Simulation summary

## bare amorphous HfO2, reaction Hf(acac)4* + 4 H* (on O) → Hf vacancy holding 4 H + Hf(acac)4(g) at a top Hf atom (originally bonded to 5 O), 1.19 nm² cell
HSE06-D3(BJ)//r2SCAN+rVV10 results
remark: not checked against measurements; a state may be metastable; crowded by its periodic images; one patch of a glass that a learned potential made
energy to desorb the etch product: 3.11 eV

## alpha-AlF3 (01-12), 5-fold coordinated site, reaction Al(HCOO)2* + F* → Al vacancy + AlF(HCOO)2(g) at a top Al atom (originally bonded to 5 F), 1.92 nm² surface cell
rev-vdW-DF2//r2SCAN+rVV10 results
remark: not checked against measurements; a state may be metastable
energy to desorb the etch product: 5.45 eV

## amorphous HfF4, reaction Hf(HCOO)4* → Hf vacancy + Hf(HCOO)4(g) at a top Hf atom (originally bonded to 6 F), 1.39 nm² cell
rev-vdW-DF2//r2SCAN+rVV10 results
remark: not checked against measurements; one site of one small amorphous model
energy to desorb the etch product: 3.30 eV

## HfF4(100) with one added HfF4 unit, reaction Hf(CH3)3* + F* → HfF(CH3)3(g) at the added Hf atom (originally bonded to 6 F), 1.52 nm² surface cell
RPBE//r2SCAN+rVV10 results
remark: not checked against measurements
energy to desorb the etch product: 0.24 eV

## (110) MgF2, reaction MgBr* + F* → Mg vacancy + MgFBr(g) at a top Mg atom (originally bonded to 5 F), 1.58 nm² surface cell
rev-vdW-DF2//r2SCAN+rVV10 results
remark: not checked against measurements; a state may be metastable
energy to desorb the etch product: 4.16 eV

## unmodified (10-10) surface of B4-type (wurtzite) ZnO, reaction ZnCl2(PMe3)2* + 2 H* (on O) → Zn vacancy holding 2 H + ZnCl2(PMe3)2(g) at a top Zn atom (originally bonded to 3 O), 1.34 nm² surface cell
RPBE//r2SCAN+rVV10 results
remark: not checked against measurements; a state may be metastable
energy to desorb the etch product: 1.04 eV

## F-covered monoclinic ZrO2(-111), 18.0 F atoms/nm², reaction ZrI4* → Zr vacancy + ZrI4(g) at a top Zr atom (originally bonded to already come out onto the surface, 6.4 Å from its site, and has 6 F), rebuilt surface geometry, in-plane cell area 1.33 nm²
HSE06-D3(BJ)//r2SCAN+rVV10 results
remark: not checked against measurements; a state may be metastable; includes a rearrangement of the surface; the surface has many rebuilt forms, and lower ones may exist; the surface is metastable, as it has a lower form
energy to desorb the etch product: 2.52 eV

## α-Al2O3(0001) slab with a fluorinated surface holding 10.2 F per nm², reaction Al(CO)* + 3 F* → Al vacancy + AlF3(CO)(g) at a top Al atom (originally bonded to 3 F and 3 O), rebuilt surface geometry, in-plane cell area 1.37 nm²
HSE06-D3(BJ)//r2SCAN+rVV10 results
remark: not checked against measurements; the starting site has a lower form; the surface has many rebuilt forms, and lower ones may exist
energy to desorb the etch product: 4.70 eV

## (10-14) NiCl2, reaction Ni(CNCH3)2* + 2 Cl* → Ni vacancy + NiCl2(CNCH3)2(g) at a top Ni atom (originally bonded to 5 Cl), 1.44 nm² surface cell
HSE06-D3(BJ)//r2SCAN+rVV10 results
remark: not checked against measurements; another spin state is close in energy
energy to desorb the etch product: 2.61 eV

## (001) SnF4, reaction Sn(SCH3)3* + F* → Sn vacancy + SnF(SCH3)3(g) at a top Sn atom (originally bonded to 6 F), 1.65 nm² surface cell
RPBE//r2SCAN+rVV10 results
remark: not checked against measurements; a state may be metastable
energy to desorb the etch product: 0.45 eV

## (100) facet of δ-ZnCl2, reaction Zn(en)* + 2 Cl* → Zn vacancy + ZnCl2(en)(g) (en = ethylenediamine) at a top Zn atom (originally bonded to 4 Cl), 1.82 nm² surface cell
HSE06-D3(BJ)//r2SCAN+rVV10 results
remark: not checked against measurements
energy to desorb the etch product: 2.23 eV

## fluorine-terminated bixbyite-type In2O3(111) with a F surface density of 3.4 nm⁻², reaction In(OCH3)3* → In vacancy + In(OCH3)3(g) at a top In atom (originally bonded to 3 O and 3 F), 1.78 nm² surface cell
ωB97M-V//r2SCAN+rVV10 results
remark: not checked against measurements
energy to desorb the etch product: 7.48 eV

## pristine β-Ga2O3(010), reaction GaCl3(PMe3)2* + 3 H* (on O) → Ga vacancy holding 3 H + GaCl3(PMe3)2(g) at a top Ga atom (originally bonded to 3 O), 1.37 nm² surface cell
ωB97M-V//r2SCAN+rVV10 results
remark: not checked against measurements; a state may be metastable; the surface is metastable, as it has a lower form
energy to desorb the etch product: 3.17 eV

## (111) SrF2, reaction Sr(py)* + 2 F* → Sr vacancy + SrF2(py)(g) (py = pyridine) at a top Sr atom (originally bonded to 7 F), 1.29 nm² surface cell
rev-vdW-DF2//r2SCAN+rVV10 results
remark: not checked against measurements
energy to desorb the etch product: 5.86 eV

## a-HfOF2, reaction HfCl* + 3 F* → Hf vacancy + HfF3Cl(g) at a top Hf atom (originally bonded to 6 F), 1.39 nm² surface cell
rev-vdW-DF2//r2SCAN+rVV10 results
remark: not checked against measurements; one site of one small amorphous model
energy to desorb the etch product: 2.19 eV

## (10-14) MnCl2, reaction Mn(TMEDA)* + 2 Cl* → Mn vacancy + MnCl2(TMEDA)(g) (TMEDA = tetramethylethylenediamine) at a top Mn atom (originally bonded to 5 Cl), 1.58 nm² surface cell
rev-vdW-DF2//r2SCAN+rVV10 results
remark: not checked against measurements
energy to desorb the etch product: 1.88 eV